Computed values

DD-PBE0 on HSE06 geometries gives Ge on the N site in beta-trisilicon tetranitride (P63/m) (charge -2, spin 1/2, on the N site with 3 Si at a mean 1.74 Å, about Cs symmetry, nucleus: Ge with 3 Si at 2.19 to 2.22 Å, part of the defect, 2.19 Å from the atom with the most spin) (remark: this charge is never the stable one) a quadrupole coupling eQVzz/h of ⁷³Ge of 52.9 MHz and a net spin on the atom (in its Voronoi cell) of 0.004 electrons.

PBEsol on HSE06 geometries predicts that the vacancy–Ge complex (V_{Ga}–Ge_{Ga}) in gallium mononitride (charge 0, spin 1, about C1 symmetry, nucleus: Ge with 4 N at 1.79 to 1.91 Å, part of the defect, 5.12 Å from the atom with the most spin) has a quadrupole coupling eQVzz/h of ⁷³Ge of 34.6 MHz and a net spin on the atom (in its Voronoi cell) of 0.000 electrons.

DD-PBE0 on HSE06 geometries predicts that the Ge–F complex (Ge_{Si}–F_{O}) in α-quartz silicon(IV) oxide (P3221) (charge 0, spin 1/2, about C1 symmetry, nucleus: Ge with 3 O at 1.75 to 1.77 Å, part of the defect and with the most spin) has a quadrupole coupling eQVzz/h of ⁷³Ge of -9.63 MHz and a net spin on the atom (in its Voronoi cell) of 0.559 electrons.

HSE06 predicts that the Ge vacancy in argutite (germanium(IV) oxide) (charge 0, spin 1, about Cs symmetry, nucleus: Ge with 6 O at 1.73 to 2.17 Å, 2.96 Å from the atom with the most spin) (remark: a lower, rearranged state exists; the state is in doubt; the ground state is unsure) has a quadrupole coupling eQVzz/h of ⁷³Ge of 55.3 MHz, a field-gradient asymmetry η of 0.40, a net spin on the atom (in its Voronoi cell) of 0.006 electrons, a net s spin on the atom (in its PAW sphere) of -0.003 electrons, a net p spin on the atom (in its PAW sphere) of 0.003 electrons and a net d spin on the atom (in its PAW sphere) of 0.005 electrons.

r2SCAN on HSE06 geometries predicts that Ge on Si's site next to a vacancy of C in 4H-SiC (P63mc) (4H polytype, charge +1, spin 1/2, on the hexagonal site of Si and the quasi-cubic site of C, about Cs symmetry, nucleus: Ge with 3 C at 1.95 to 2.01 Å, part of the defect, 3.12 Å from the atom with the most spin) has a quadrupole coupling eQVzz/h of ⁷³Ge of -40.7 MHz and a net spin on the atom (in its Voronoi cell) of 0.141 electrons.

HSE06 predicts that the N–Ge complex (N_{O}–Ge_{In}) in c-diindium trioxide (charge +3, spin 1/2, on the In site with 6 O at a mean 2.19 Å, about C1 symmetry, nucleus: Ge with 4 O at 1.84 to 1.93 Å and 1 N at 1.87 Å, part of the defect, 1.87 Å from the atom with the most spin) has a quadrupole coupling eQVzz/h of ⁷³Ge of -16.9 MHz, a field-gradient asymmetry η of 0.71, a net spin on the atom (in its Voronoi cell) of -0.003 electrons, a net s spin on the atom (in its PAW sphere) of -0.006 electrons, a net p spin on the atom (in its PAW sphere) of -0.008 electrons and a net d spin on the atom (in its PAW sphere) of 0.004 electrons.

PBEsol on HSE06 geometries gives Ge on Al's site next to interstitial H in alpha-Al2O3 (R-3c) (charge +1, spin 1/2, about C1 symmetry, nucleus: Ge with 5 O at 1.82 to 2.14 Å, part of the defect and with the most spin) (remark: this charge is never the stable one) a quadrupole coupling eQVzz/h of ⁷³Ge of 23.1 MHz and a net spin on the atom (in its Voronoi cell) of 0.385 electrons.

r2SCAN on HSE06 geometries predicts that Ge on the Hf site in zircon-type hafnium(IV) silicate (charge -1, spin 1/2, about C2v symmetry, nucleus: Ge with 6 O at 2.07 to 2.20 Å, part of the defect and with the most spin) (remark: this charge is never the stable one; the sign means little, as η is near 1) has a quadrupole coupling eQVzz/h of ⁷³Ge of -7.28 MHz.

PBEsol on HSE06 geometries predicts that the vacancy–Ge complex (V_{Ga}–Ge_{Ga}) in β-gallium sesquioxide (C2/m) (charge -1, spin 1/2, on the Ga site with 4 O at a mean 1.84 Å and the Ga site with 4 O at a mean 1.84 Å, about Cs symmetry, nucleus: Ge with 6 O at 1.84 to 1.95 Å, part of the defect, 3.82 Å from the atom with the most spin) (remark: this charge is never the stable one) has a quadrupole coupling eQVzz/h of ⁷³Ge of 38.8 MHz and a net spin on the atom (in its Voronoi cell) of -0.001 electrons.